First-principles data

Zr in P63/mmc, Ga migration by the vacancy mechanism, on Zr's site, paired with a vacancy of Zr by PBEsol on r2SCAN geometries (remark: not checked against measurements) => migration energy in the (001) plane 0.96 eV, upper bound on the barrier to 3D long-range migration, Em 1.06 eV, highest saddle-point energy for solute jumps, relative to the most stable solute–vacancy pair 0.96 eV, Eb(solute–vacancy), with Eb > 0 for attraction 0.03 eV
ruthenium (0001) surface, bare before adsorption, with 5.3 × 10¹⁴ F atoms/cm² adsorbed, reaction HF(g) → F(surface) + 1/2 H2(g), 0.76 nm² supercell by RPBE//r2SCAN+rVV10 (remark: r2SCAN+rVV10 missed its lab check) => average ΔE of reaction over the coverage range from zero to the present coverage -0.03 eV
perovskite SrTiO3/BaZrO3 (111) superlattice, 2/2 cation-plane stacking, zero stress, P1 symmetry, pseudocubic a ≤ b ≤ c by PBEsol on r2SCAN+rVV10 geometries (remark: not checked against measurements) => average a-axis dynamical effective charge of strontium 2.55 e, mean Born effective charge Z*bb of Sr 2.55 e, mean Sr Born charge Z* parallel to the c axis 2.55 e, average a-axis dynamical effective charge of barium 2.75 e, mean Born effective charge Z*bb of Ba 2.75 e, mean Ba Born charge Z* parallel to the c axis 2.75 e
reaction Pt(CH3)2(cod)* → Pt(CH3)2* + cod* on Pt(111), cod: 1,5-cyclooctadiene by optB88-vdW//rev-vdW-DF2 (remark: the same calculation in rev-vdW-DF2 missed its lab check; it probably has a faster way to split; no saddle, and the path may rise further) => barrier along the proposed path, relative to the adsorbed reactant 0.24 eV, E_max of the proposed path vs. gas-phase reactant -1.95 eV
amorphous In-Ga-Zn-O (In:Ga:Zn = 2:3:1), Ga atom (bonded to 4 O at 1.82 to 1.88 Å) (the higher in coupling of 2 such), quenched sample no. 8, free of defects by LAK on r2SCAN geometries (remark: such values missed their lab check; a learned potential made the glass) => ⁷¹Ga quadrupolar coupling constant C_Q 14.6 MHz
CCCHCHCO* → CCHCHCC* + O* on Ir(100) by RPBE//rev-vdW-DF2 => Ea from the adsorbed reactant 1.07 eV
polar orthorhombic HfO2 in Pca2_1, No. 29, Lu incorporated on the Hf sublattice (LuHf), charge +1, spin 1, about C1 symmetry, nucleus: Hf with 7 O at 2.02 to 2.18 Å, 3.13 Å from the atom with the most spin by r2SCAN on HSE06 geometries (remark: a lower, rearranged state exists; the electron may be partly the host's own; the isotropic part lacks core polarization) => ¹⁷⁷Hf isotropic hyperfine parameter a_iso -13.3 MHz, ¹⁷⁷Hf dipolar HFC A_dip (A∥ = A_iso + 2A_dip) 0.34 MHz
amorphous oxide of In and Ga in the atomic ratio 1:5, O atom (bonded to 1 In and 2 Ga at 1.84 to 2.10 Å), quenched sample no. 6, free of defects by r2SCAN with semicore states (remark: such values missed their lab check; a learned potential made the glass) => ¹⁷O quadrupolar coupling constant C_Q 5.15 MHz
Al(N(CH3)2)3 adsorbed on Al/Ni-terminated NiAl(110) precovered with 3.0 (EtCp) per nm², supercell area of 1.64 nm² by rev-vdW-DF2 (remark: this method missed its lab check on clean surfaces; it may split as it lands) => adsorption energy, with more negative values meaning stronger binding -0.91 eV
bare Cu2O(111), etch step Cl2(g) → 2 Cl (each on 1 Cu), with the surface's Cu-Cu formed, and Cu-Cu and Cu-Cu parted (Cl2 breaking its Cl-Cl bond), 1.24 nm² cell by r2SCAN+rVV10 (remark: the surface is metastable, as it has a lower form) => ΔE_ZPE for forming the product from the separated reactants 0.03 eV
a single V adatom on Au(111) by transition-state theory on PBEsol with r2SCAN+rVV10's prefactor (remark: the same calculation in r2SCAN+rVV10 missed its lab check on barriers; only a scale, as the barrier is under 3 kT) => hopping rate per path in the easiest direction at 25 °C 4e+11 s⁻¹, hopping rate per path in the easiest direction at 100 °C 5.8e+11 s⁻¹, hopping rate per path in the easiest direction at 250 °C 8.9e+11 s⁻¹, hopping rate per path in the easiest direction at 400 °C 1.1e+12 s⁻¹
subsurface interstitial N under the stepped Rh(211) surface, the most weakly bound atom of an adsorbed layer of 9.9 N atoms/nm² (7 per cell), with the others left on the surface, most stable site up to 2.15 Å deep by rev-vdW-DF2 (remark: a whole plane shifted sideways, so it may depend on the slab's size) => N local vibrational mode (LVM) frequency, lowest of three, host frozen 504 cm^-1, wavenumber ν̃ of the second highest of three localised nitrogen vibrations in a static lattice 515 cm^-1, frequency ν of the stiffest of the three localized N modes with the host held fixed 660 cm^-1
reaction SiH4* → SiH3* + H* on Si-terminated MnP-type RhSi(011) (axes b < a < c) precovered with 4.4 CH2CHCH2 per nm², supercell area of 1.58 nm² by rev-vdW-DF2 (remark: this method missed its lab check on clean surfaces' barriers; the saddle has no imaginary mode on a rigid slab; the saddle is mainly another motion than the bond's breaking) => Ea from the adsorbed reactant 0.77 eV, reverse barrier referenced to the products adsorbed separately 1.71 eV, Ea,app (from the gas-phase reactant) 0.53 eV
elementary reaction MoBr4(ads) + SiI3(ads) → MoBr3(ads) + SiBrI3(ads) on Mo/Si-terminated tetr-MoSi2(110) by optB88-vdW//rev-vdW-DF2 (remark: the same calculation in rev-vdW-DF2 missed its lab check) => activation energy relative to the separately adsorbed reactants 1.04 eV
the reaction CoCp(CO)2* → Co(CO)2* + (Cp)* on Si-terminated CoSi2(111) precovered with 8.1 H per nm², 1.49 nm² cell by harmonic transition-state theory on RPBE//rev-vdW-DF2 (remark: the layer has a lower arrangement that the search missed; DFT didn't follow the whole path; may be too fast, as any rise to the separated fragments isn't counted) => log10 of the reactive sticking coefficient at 300 °C, neglecting site blocking by the layer -13.1
Si dangling bond with one Ge, one O and one Si neighbour near the interface of HfO2/SiO2 on (001)-oriented Si0.5Ge0.5 strained to Si, 0.4 Å into the Si0.5Ge0.5 from interface 4, the lower (001) face of Si0.5Ge0.5 against SiO2, total charge 0, reaction: among the atoms of Si• + HF, a step that breaks Hf-F and forms Si-F by LC-ωPBE (remark: one path at one site in one model; a more direct path may be much lower; the products have a lower arrangement; not checked against measurements) => reverse reaction barrier 1.02 eV
amorphous In-Ga-Zn oxide (In:Ga:Zn = 1:4:1), O atom (neighbours Ga at 1.79 Å (which has 4 O), Ga at 1.88 Å (5 O), Ga at 2.21 Å (5 O); 3.57 Å from the defect) at an O vacancy (charge +2; the missing O was bonded to 1 In, 2 Ga and 1 Zn; nearest metals In at 2.4 Å, Ga at 2.5 Å, Zn at 2.7 Å, Ga at 2.8 Å and Zn at 3.2 Å) by DFT (r2SCAN) (remark: not checked against measurements; a learned potential made the glass; includes a lasting rearrangement of the glass; without the cell's charged background, about 0.2 eV higher per unit of positive charge; with the core hole its sign may differ) => initial-state O 1s core-level shift (CLS) from the mean O binding energy in the defect-free film -0.41 eV, initial-state O 1s core-level binding energy shift relative to the same atom in the defect-free structure -0.75 eV
SiH2Cl2 on AlN(10-10) with each top-layer Al capped by one F and each top-layer N by one H, molecularly adsorbed at 1.08 per nm² by HSE06-D3//r2SCAN+rVV10 (remark: not checked against measurements; at best metastable, as a reacted form is lower in r2SCAN+rVV10) => Ead (negative values indicate attraction to the surface) -0.56 eV
Mn_3 on bare β-Mo2N-type tetragonal W2N(001), lowest energy found, reactions with the surface allowed by DFT (PBEsol) (remark: it reacts with the surface, and a lower structure may well be missing; the surface is metastable, as it has a lower form) => shortest Mn-Mn bond length in the cluster 2.56 Å, distance to the nearest surface N atom 1.81 Å, sum of the Bader charges of the cluster atoms 0.48 e, net spin magnetization of the cluster by Hirshfeld partitioning 0.9 μ_B, energy to detach the cluster from the support with its shape held frozen (positive if bound) 11.55 eV
Zn2SnO4 (P4122) doped to 1.5×10²¹ cm⁻³ with Zr on the Zn sublattice (6.25% of sites), periodically repeated neutral dopants, site with 6 O neighbors and point symmetry 2, r2SCAN lattice constants of the pristine host, no SOC by TASK on r2SCAN geometries (remark: the same calculation in HSE06 missed its lab check; another form is close in energy, and other methods may prefer it) => free-carrier optical mass for light polarised along c (rigid-band host, equal electron concentration) 0.599 m₀, rigid-band optical mass m*_opt perpendicular to c of the undoped crystal at matched electron density 0.630 m₀
Si-I, Ge–S defect pair (GeSi–SSi), total spin moment of 0 μB in the +2 charge state and 1 μB in the +1 charge state by HISS (remark: the carrier changes its orbital on the way; such barriers missed their lab check, and real ones can be far lower) => activation barrier for capture of an electron at charge +2, Marcus model 0.37 eV, classical hole capture barrier at charge +1 from the configuration coordinate diagram 0.68 eV, Eb (Marcus), hole capture, q = +1 0.27 eV
bond-breaking step that turns adsorbed SiCl2OCH(CH3)2 into adsorbed SiClOCH(CH3)2 plus chlorine adatom on Si/Ti-terminated Ti5Si3(0001) by harmonic transition-state theory on rev-vdW-DF2 (remark: this method missed its lab check on barriers; the program warned about an electronic state; further bonds break past the saddle) => lg(k_fwd/s⁻¹) at 200 °C 4.3, lg(k_fwd/s⁻¹) at 300 °C 5.8, lg(k_fwd/s⁻¹) at 400 °C 6.9, log10 kb (s⁻¹ per site, unit coverages) at 300 °C -6.3
splitting of W(CO)5* into co-products W(CO)4* and CO* on the (110) face of tungsten by optB88-vdW//rev-vdW-DF2 (remark: this method puts whole depositions too far uphill; a ligand is bound by another atom than usual) => reaction energy with each species adsorbed separately -0.42 eV
siloxane-reconstructed bare α-quartz SiO2(0001) after addition of HCl at 3.5 nm⁻², recoil ejection of OH from the surface, entire OH fragment knocked perpendicularly away from the surface, initially held by 1 O–Si bond with its O atom 0.72 Å lower than the highest atom, lateral cell area 1.44 nm², 0 K by PBEsol on r2SCAN geometries (remark: not checked against measurements) => unrelaxed binding energy of OH (cost of removal as a neutral unit, all atoms fixed) 6.22 eV